Simulation summary

alpha-quartz SiO2 [P3221], F on O's site next to a vacancy of O, net spin 1 μB at charge 0 and 0 μB at charge -1, in a metastable form at charge -1
functional: r2SCAN meta-GGA
remark: such barriers missed their lab check, and real ones can be far lower
classical barrier for electron capture at charge state 0 (configuration-coordinate diagram): 0.00 eV
ΔE_b for e⁻ capture (Marcus), initial charge state 0: 0.00 eV

amorphous indium-zinc oxide (1:2 In:Zn), Zn atom (bonded to 4 O; to 5 O without the defect; 2.98 Å from the defect) at interstitial H (charge +1; as a hydroxyl; nearest metals Zn at 2.3 Å, In at 2.7 Å, Zn at 2.8 Å, In at 2.9 Å and Zn at 3.0 Å)
functional: r2SCAN meta-GGA
remark: such values missed their lab check; a learned potential made the glass; includes a lasting rearrangement of the glass
⁶⁷Zn C_Q: 12.9 MHz
EFG asymmetry parameter η: 0.42

pristine Au(111), ordered monolayer of the amine C12H27N (R-NH2 → RNH2*, R = dodecyl), 2-molecule cell, 3.92 molecules/nm²
functional: rev-vdW-DF2
remark: not checked against measurements; without the herringbone reconstruction
monolayer formation energy per molecule from the uncoated substrate and the vapor (negative values favorable): -1.47 eV
SAM formation energy per area vs the unfunctionalized surface and gas-phase precursor (favorable when negative): -5.8 eV/nm²
surface work function prior to functionalisation: 5.49 eV

added sulfur atom in amorphous TiN, in one cell, at the highest saddle of the easiest endless path, with nearby atoms N 1.66, Ti 2.29, Ti 2.35, Ti 2.47, Ti 2.82 Å away
functional: r2SCAN meta-GGA
remark: a learned potential made the glass
Bader charge on S: -0.24 e
estimated partial volume per S atom: 16.8 Å3
largest displacement of any host atom (here Ti): 0.98 Å

Si0.5Ge0.5(100)-p(2×2) (clean, asymmetric-dimer model), O atom (bonded to H and O, and to Si of the surface) of intact adsorbed H2O2, at a coverage of 0.82/nm²
functional: r2SCAN ΔSCF on r2SCAN+rVV10 geometries
remark: not checked against measurements; one random arrangement of the alloy; at best metastable, as a reacted form is lower
ΔE_B^IS(O 1s) with respect to O bound to H and O in gaseous H2O2: 2.89 eV

Zn_In near the a-HfO2/a-In2O3 interface, 3.1 Å from interface 1 on the amorphous In2O3 side
functional: HSE06 hybrid DFT
remark: one site in one model; a metastable level; the glass itself may hold the carrier; includes a wider rearrangement of the stack; involves a charge at which the stack's own anions bond to each other; this method missed its lab check
thermodynamic transition level ε(+1/0) relative to the valence band maximum of amorphous In2O3: 2.00 eV

Al(CH3CH(CH2)CH3)2(EtCp) adsorbed on Al-terminated Ni2Al3(10-11)
functional: r2SCAN+rVV10//rev-vdW-DF2
remark: the same calculation in rev-vdW-DF2 missed its lab check; an adsorbate's ring lies on the surface, and has nearly left its metal
E_ads (negative if bound): -2.24 eV
energy of formation from Al(s), CH4(g) and H2(g): 11.31 eV

P-4m2 phase of GaAlAs2 in which selenium substitutes for 6.25% of the arsenic atoms (1.4×10²¹ dopants per cm³), ordered alloy supercell, periodic charge-neutral doping, pristine r2SCAN lattice constants, SOC not included
functional: LAK on r2SCAN geometries
remark: not checked against measurements
dopant scattering strength for electrons 0.00 eV from the band edge at scattering vector 1.11 Å⁻¹, as rms matrix element times cell volume: 41 eV Å³

fcc Cu with Zn at its Σ27 (115)[1-10] symmetric tilt grain boundary, sitting substitutionally on Cu positions, solute excess counted as 1.0 solute atoms per nm²
functional: PBEsol + Landauer transport
remark: the same calculation in r2SCAN missed its lab check on pure metals' clean boundaries; may depend on the cell's size; may not be converged; the boundary changed form in its last relaxation
RA_doped − RA_clean: -0.001 fΩ m²
AR: 0.120 fΩ m²
average electron reflection coefficient: 12.0 %
ballistic Landauer conductance per unit area: 0.9970 ×10¹⁵ S/m²

HZO (HfZrO4) [Pc, No. 7], Sb substitutional on Hf (Sb_{Hf}), spin state with total moment 0 μB for defect charge +1 and 1 μB for defect charge 0
functional: DD-r2SCAN
remark: one charge is never the lowest (negative U); the host also self-traps holes; such values missed their lab check
photoluminescence linewidth at 0 K for recombination of a valence-band hole with the defect in charge state 0: 0.57 eV

Hf(NMe2)4 adsorbed on GaN(10-10), with one NH2 on each top Ga and one H on each top N, molecularly adsorbed at 1.01 per nm²
functional: rev-vdW-DF2//r2SCAN+rVV10
remark: not checked against measurements
adsorption energy E_ads (negative = exothermic): -0.92 eV

KTaO3 perovskite, (111) film at 0% biaxial strain, space group Pm-3m
functional: DD-PBE0 on r2SCAN+rVV10 geometries
remark: not checked against measurements
calculated energy band gap: 3.76 eV

first transition state in the aqueous cleavage of the Si-N bond of Si(CH2SiH3)(OH)2-NHSiH3 (a cluster model of SiCN) by HO2⁻ (keeping its O-O bond), 3 further explicit waters, etchant at 1 mol/L, associative path; at this point: Si-O forms
functional: ωB97M-V/SMD//B3LYP-D4
Wiberg bond index (WBI) for the Si-N bond to the departing group: 0.76
charge of the central Si in Knizia's intrinsic atomic orbital scheme: 1.76 e
IAO partial charge of the leaving nitrogen atom: -1.18 e
Wiberg bond index of the forming Si–O bond: 0.15

pristine Al(111), ordered monolayer of the phosphonic acid C11H25O4P (R-PO(OH)2 → RPO3H* + ½ H2, R = 11-hydroxyundecyl), 1-molecule cell, 4.84 molecules/nm²
functional: r2SCAN+rVV10 on rev-vdW-DF2 geometries
remark: this kind of calculation missed its lab check; such changes were mostly too negative; a thicker slab binds a little more weakly
work-function modification Δϕ due to the coating: -3.09 eV

tetragonal tin monoxide, Ta at an interstitial site (Ta_{i})
functional: DD-RSH-CAM
remark: an unsure finite-size correction; a lower state may be missing; a charge may not be stable; this method missed its lab check on levels
0–0 transition energy for hole capture starting from charge state +1: 0.35 eV

dicobalt silicide (Co2Si) [Pnma, No. 62], chemical (antisite) disorder, S = 0.91, where S = 1 is full order and S = 0 a random alloy, magnetic moments started ferromagnetic
functional: DFT (PBEsol)
d_min(Si–Si): 2.37 Å
smallest separation between any silicon atom and its nearest cobalt neighbour: 2.19 Å
d_min(Co–Co): 2.27 Å